rhombohedral BaTiO3 in R3m, Al on Ti's site / DD-RSH-CAM (remark: this method missed its lab check) / highest stable charge 1 e / lowest stable charge -1 e
ferroelectric TaLiO3, Zr incorporated on the Li sublattice / DD-RSH-CAM (remark: a further charge may be stable) / highest stable charge 3 e / lowest stable charge 0.00 e
cubic perovskite TiSrO3, Ru incorporated on the Sr sublattice / hybrid DFT (HSE06) (remark: a further charge may be stable) / highest stable charge 4 e
GaAs, Co incorporated on the Ga sublattice / hybrid DFT (HSE06) (remark: this method missed its lab check) / highest stable charge 0.00 e / lowest stable charge -1 e
baddeleyite-type HfO2, Gd incorporated on the Hf sublattice / hybrid DFT (HSE06) (remark: not checked against measurements) / highest stable charge 1 e / lowest stable charge -1 e
h-BN, Ta incorporated on the B sublattice / DD-RSH-CAM / highest stable charge 2 e / lowest stable charge -2 e
ZnSe, interstitial P atom / DD-RSH-CAM (remark: a lower state may be missing; a further charge may be stable; this method missed its lab check) / highest stable charge 3 e / lowest stable charge -1 e
MgO, Se incorporated on the O sublattice / hybrid DFT (HSE06) (remark: a further charge may be stable; the carriers may be the host's own; a charge may not be stable) / highest stable charge 4 e
diamond cubic Si in Fd-3m, Hf on Si's site / r²SCAN with HSE06 band edges (remark: a charge may not be stable) / highest stable charge 2 e
InSb, interstitial Na atom / DD-RSH-CAM (remark: a lower state may be missing; this method missed its lab check) / highest stable charge 1 e / lowest stable charge 0.00 e
As2Se3 in C2/m, interstitial Mg / DD-RSH-CAM (remark: a further charge may be stable; a lower state may be missing; this method missed its lab check) / highest stable charge 2 e / lowest stable charge 0.00 e
rutile SnO2, Cl incorporated on the O sublattice / DD-RSH-CAM (remark: a further charge may be stable; this method missed its lab check) / highest stable charge 1 e / lowest stable charge 0.00 e
cuprite (Cu2O), Mn incorporated on the Cu sublattice / r²SCAN with HSE06 band edges (remark: a further charge may be stable; this method missed its lab check) / highest stable charge 1 e / lowest stable charge 0.00 e
zircon (ZrSiO4), P incorporated on the Zr sublattice / r²SCAN with HSE06 band edges (remark: a further charge may be stable; this method missed its lab check) / highest stable charge 1 e
hawleyite (CdS), H incorporated on the S sublattice / hybrid DFT (HSE06) (remark: this method missed its lab check) / highest stable charge 1 e / lowest stable charge 0.00 e
beta-Ga2O3 in C2/m, Zn on Ga's site, on the 4i site with 4 O neighbours at a mean 1.85 Å / DD-RSH-CAM (remark: a lower state may be missing; a further charge may be stable; this method missed its lab check) / highest stable charge 1 e / lowest stable charge -1 e
GaP, Zn incorporated on the Ga sublattice / r²SCAN with HSE06 band edges (remark: this method missed its lab check) / highest stable charge 0.00 e / lowest stable charge -1 e
Aurivillius-phase Ta2Bi2SrO9 in #36, interstitial H atom / hybrid DFT (HSE06) (remark: a lower state may be missing) / highest stable charge 1 e / lowest stable charge 0.00 e
InP, interstitial Pt atom / r²SCAN+rVV10 with HSE06 band edges (remark: a lower state may be missing; a further charge may be stable; a charge may not be stable) / highest stable charge 2 e
ferroelectric orthorhombic ZrO2, interstitial Cl atom / r²SCAN with HSE06 band edges (remark: a lower state may be missing; the guest may have taken a host atom's site; a further charge may be stable) / highest stable charge 1 e / lowest stable charge -2 e
α-GeSe in Pnma, Cl on Se's site / hybrid DFT (HSE06) (remark: this method missed its lab check) / highest stable charge 1 e / lowest stable charge -1 e
monoclinic ordered In0.125Al0.875N in #8, Mg incorporated on the In sublattice, ordered phase of the alloy / r²SCAN with HSE06 band edges (remark: a further charge may be stable; this method missed its lab check) / highest stable charge 0.00 e / lowest stable charge -1 e
Ge4Se3S in P-1, interstitial F, an ordered alloy / r²SCAN+rVV10 with HSE06 band edges (remark: a lower state may be missing) / highest stable charge 1 e / lowest stable charge -1 e
tetragonal PbTiO3 in P4mm, C on Pb's site / r²SCAN with HSE06 band edges (remark: a charge may not be stable; a further charge may be stable) / highest stable charge 2 e / lowest stable charge -2 e